Calculated properties

## bilayer of GaSe-type GaInS2 (S-Ga-In-S from the bottom) on PtSe2 in AbC CbbC stacking, sites labeled bottom to top, uppercase for anions and lowercase for cations, strained to the same lattice parameter
HSE06-D3(BJ) on r2SCAN+rVV10 geometries results
remark: not checked against measurements; sensitive to the layer spacing, which this method didn't relax
energy relative to AbC AccA stacking: 137.06 meV per unit cell

## amorphous 2:1:3 indium-gallium-zinc oxide, Zn atom (bonded to 4 O; 2.31 Å from the defect) at interstitial H (charge -1; as a hydroxyl; nearest metals Zn at 2.3 Å, Zn at 2.3 Å, Zn at 2.5 Å, Zn at 2.6 Å and Zn at 2.8 Å)
HSE06 on r2SCAN geometries results
remark: such values missed their lab check; a learned potential made the glass; metals trap two of the electrons, and in HSE06 such forms are almost never as stable as charge +1; includes a lasting rearrangement of the glass
⁶⁷Zn NQCC (C_Q): -23.3 MHz

## cubic Mo3Si (trimolybdenum silicide) (Pm-3n), palladium diffusion by exchange with a vacancy, Mo-site substitutional–vacancy pair, vacancy also on the Mo site
optB86b-vdW on r2SCAN geometries results
remark: the same calculation in r2SCAN missed its lab check; an upper bound
activation energy of diffusion at a fixed vacancy concentration: 1.80 eV

## amorphous InZnO_x (In/Zn = 5/1), In atom (bonded to 6 O at 2.11 to 2.27 Å), quenched sample no. 7, free of defects
r²SCAN results
remark: such values missed their lab check, which had only other elements; a learned potential made the glass
¹¹⁵In quadrupolar coupling constant C_Q: 122 MHz
η_Q: 0.33

## interstitial O2 in low-density a-InGaZnO4 (5.53 g/cm³), mean over sites beside voids
r2SCAN + transition-state theory results
remark: a learned potential made the glass; not checked against measurements; it may sooner change its charge at most sites; a lower hop is often missed; one hop doesn't show how mobile it is
log10 of the hop frequency (s⁻¹) of O2 over its lowest migration barrier at 100 °C, q = 0: -8.2
log10 of the hop frequency (s⁻¹) of O2 over its lowest migration barrier at 250 °C, q = 0: -2.7
log10 of the hop frequency (s⁻¹) of O2 over its lowest migration barrier at 400 °C, q = 0: 0.4

## O-covered Ag(111) at a coverage of 10.4 O atoms/nm², starting from the clean surface, 0.86 nm² surface cell
rev-vdW-DF2//r2SCAN+rVV10 results
remark: a rebuilt layer, which a real surface needn't reach; r2SCAN+rVV10 missed its lab check on level shifts
WF: 5.26 eV
work function change relative to the unmodified surface: 0.53 eV

## hydroxylated α-Al2O3(0001) with a bridging OH density of 15.3 nm⁻², band of the antisymmetric Si-C stretch of CH3 bonded to Si (mixed with the Al-O stretch of OH bonded to two Al; rock of CH3 bonded to Si; 2 modes per cell) at the reacting site before the step O-SiMe3* + ZnEt2 → O-ZnEt* + SiMe3Et (earlier: SiMe3(NMe2) binds at O-H and loses NMe2 as HNMe2), cell area 1.4 nm²
GGA-PBEsol results
average bond length for the stretching mode: 1.885 Å

## crystalline GaSb (F-43m) containing 6.25 Be_Ga impurities per hundred Ga sites (1.1×10²¹ cm⁻³), periodic doping, neutral charge state, lattice vectors held at pristine r2SCAN+rVV10 values, SOC off
HSE06 on r2SCAN geometries results
remark: not checked against measurements
band velocity at the Fermi surface normalized to the undoped band's (corrected for the dopant array's band folding): 0.99
unfolded spectral weight at the Fermi wave vector k_F: 99 %
Be-projected weight of the band at E_F: 1.2 %
fraction of the band on the replaced host atom prior to doping, at the Fermi surface: 1.5 %

## CN* → C* + N* on N-precovered Ir(111) (5.8 N/nm²), surface cell area 1.03 nm²
RPBE//rev-vdW-DF2 results
remark: the barrier may be too high, as the path starts above the reactants' lowest state
activation barrier relative to the adsorbed reactant: 3.01 eV
activation barrier for the back reaction starting from separately adsorbed products: 1.51 eV
TS energy shift, covered minus clean surface, gas-referenced: 1.55 eV

## rutile tin dioxide (P4_2/mnm), nitrogen-nitrogen pair (N_O–N_O), charge 0, spin 1, about C2h symmetry, nucleus: Sn with 6 O at 2.06 to 2.07 Å, 3.79 Å from the atom with the most spin, mean of 4 alike
PBEsol on HSE06 geometries results
net unpaired spin inside the atomic Voronoi polyhedron: 0.000 electrons

## HfF4 in the amorphous phase, ligand transfer F* + HBr → Br* + HF, which hands Br to a top Hf atom (originally bonded to 6 F), 1.39 nm² surface cell
r2SCAN+rVV10 results
remark: one site of one small amorphous model
new Br–Hf bond length in the product: 2.46 Å

## O interstitial near the amorphous HfO2/amorphous InGa3Zn2O8 interface, 1.0 Å into the amorphous InGa3Zn2O8 from interface 2, bonded to 1 Hf + 1 In + 2 O at charge +2, bonded to 2 Hf + 1 In at charge -2, Fermi level at the VBM of amorphous InGa3Zn2O8, against O2 molecules
r²SCAN results
remark: one site in one model; not checked against measurements
defect formation energy in charge state +1: 0.21 eV
defect formation energy in charge state 0: 0.40 eV